{"compound": "tetragonal Co₃CuAl₄", "space_group": "P4/mmm, No. 123", "system": "V_Co⁰ center (site 2 of 2), pure-element reservoirs, 32-atom supercell", "method": "DFT-HSE06", "remark": "doubtful: it includes the strain energy of another functional's geometry", "formation energy [eV]": 0.98}
{"compound": "cubic Ti₃Cu", "space_group": "Pm-3n, No. 223", "system": "Cᵢ⁰ center, Ti-rich case, periodic cell with 32 atoms", "method": "r2SCAN+rVV10", "remark": "doubtful: it includes the strain energy of another functional's geometry", "formation energy [eV]": 0.17}
{"compound": "orthorhombic UIrSi", "space_group": "Pnma, No. 62", "system": "Heᵢ⁰ center, pure-element reservoirs, 24-atom supercell", "method": "PBEsol+D3(BJ)", "remark": "doubtful: it includes the strain energy of another functional's geometry", "formation energy [eV]": 2.56}
{"compound": "VCo4Al5", "space_group": "P4/mmm", "system": "neutral Al-on-Co antisite (site 1 of 2), 40-atom cell, from the pure elements", "method": "PET-OMat-S (machine-learned potential)", "formation energy [eV]": 1.78}
{"compound": "monoclinic KYGeS₄", "space_group": "P2₁, No. 4", "system": "V_S⁰ center (site 1 of 4), pure-element reservoirs, 28-atom supercell", "method": "DFT-PBEsol", "formation energy [eV]": 1.75}
{"compound": "monoclinic In₈N₅P₃", "space_group": "Pm, No. 6", "system": "Hᵢ⁰ center, pure-element reservoirs, 32-atom supercell", "method": "WC", "remark": "doubtful: it includes the strain energy of another functional's geometry", "formation energy [eV]": 0.32}
{"compound": "tetragonal Ir₂ZnGa", "space_group": "P4/mmm, No. 123", "system": "V_Ga⁰ center, pure-element reservoirs, 32-atom supercell", "method": "DFT-PBEsol", "remark": "doubtful", "formation energy [eV]": 3.23}
{"compound": "Cr2FePt9", "space_group": "P4/mmm", "system": "neutral Pt-on-Fe antisite, 48-atom cell, from the pure elements", "method": "DFT-PBEsol", "formation energy [eV]": 0.74}
{"compound": "rhombohedral Zr₆NO", "space_group": "R-3, No. 148", "system": "V_O⁰ center, pure-element reservoirs, 32-atom supercell", "method": "r2SCAN+rVV10", "formation energy [eV]": 6.30}
{"compound": "monoclinic Ga₅AlAs₂Sb₄", "space_group": "Pm, No. 6", "system": "V_Sb⁰ center (site 3 of 4), pure-element reservoirs, 24-atom supercell", "method": "DFT-HSE06", "remark": "doubtful: it includes the strain energy of another functional's geometry", "formation energy [eV]": 3.07}
{"compound": "tetragonal TiIrCoGe", "space_group": "I-4m2, No. 119", "system": "Ti_Ge⁰ center, pure-element reservoirs, 32-atom supercell", "method": "PET-OMat-S (machine-learned potential)", "formation energy [eV]": -0.17}
{"compound": "monoclinic La₂AuGe", "space_group": "P2₁/m, No. 11", "system": "V_Ge⁰ center, pure-element reservoirs, 32-atom supercell", "method": "PET-OMat-S (machine-learned potential)", "formation energy [eV]": 2.12}
{"compound": "monoclinic Sr₂FeAs₂O₆", "space_group": "C2/m, No. 12", "system": "Oᵢ⁰ center, pure-element reservoirs, 33-atom supercell", "method": "GAM", "remark": "doubtful: it includes the strain energy of another functional's geometry", "formation energy [eV]": -1.24}
{"compound": "monoclinic ordered MoSSe₀.₇₅Te₀.₂₅", "space_group": "Cm, No. 8", "system": "V_Se⁰ center (site 1 of 3), pure-element reservoirs, 24-atom supercell", "method": "r2SCAN+rVV10", "remark": "doubtful: it includes the strain energy of another functional's geometry", "formation energy [eV]": 3.03}
{"compound": "triclinic CaMg₁₁Pd", "space_group": "P-1, No. 2", "system": "Heᵢ⁰ center, pure-element reservoirs, 26-atom supercell", "method": "AM05", "remark": "doubtful: it includes the strain energy of another functional's geometry", "formation energy [eV]": 1.41}
{"compound": "CaYPd8B2", "space_group": "P-31m", "system": "neutral Pd vacancy (12-fold site), 36-atom cell, from the pure elements", "method": "TM", "remark": "doubtful: it includes the strain energy of another functional's geometry", "formation energy [eV]": 1.95}
{"compound": "rhombohedral ordered InGaS₁.₅Se₁.₅", "space_group": "R3, No. 146", "system": "S_Se⁰ center, pure-element reservoirs, 40-atom supercell", "method": "DFT-HSE06", "remark": "doubtful: it includes the strain energy of another functional's geometry", "formation energy [eV]": -0.22}
{"compound": "La2InGe", "space_group": "Amm2", "system": "neutral Ge vacancy, 28-atom cell, from the pure elements", "method": "DFT-PBEsol", "formation energy [eV]": 2.74}
{"compound": "Zn2SeTe", "space_group": "P3m1", "system": "neutral Zn vacancy (site 4 of 8), 48-atom cell, from the pure elements", "method": "DFT-PBEsol", "formation energy [eV]": 3.01}
{"compound": "Cd5Zn3Se8", "space_group": "Cm", "system": "neutral Zn vacancy (site 2 of 3), 32-atom cell, from the pure elements", "method": "BEEF-vdW", "remark": "doubtful: it includes the strain energy of another functional's geometry", "formation energy [eV]": 2.96}
{"compound": "rhombohedral Ba₈Rh₃Ag", "space_group": "R-3m, No. 166", "system": "V_Ba⁰ center (next to 1 Ag and 2 Rh), pure-element reservoirs, 24-atom supercell", "method": "DFT-r2SCAN", "formation energy [eV]": 1.37}
{"compound": "tetragonal Au₄Zn₃In", "space_group": "P4/mmm, No. 123", "system": "V_Zn⁰ center (site 2 of 3), pure-element reservoirs, 32-atom supercell", "method": "DFT (LDA)", "remark": "doubtful: it includes the strain energy of another functional's geometry", "formation energy [eV]": 1.25}
{"compound": "trigonal Ba₃HfTi₂O₉", "space_group": "P-3m1, No. 164", "system": "V_Ti⁰ center, pure-element reservoirs, 30-atom supercell", "method": "DFT-r2SCAN", "formation energy [eV]": 16.10}
{"compound": "tetragonal Cs₂TeCl₄I₂", "space_group": "I4/m, No. 87", "system": "Cl_I⁰ center, pure-element reservoirs, 36-atom supercell", "method": "DFT (LDA)", "remark": "doubtful: it includes the strain energy of another functional's geometry", "formation energy [eV]": -0.34}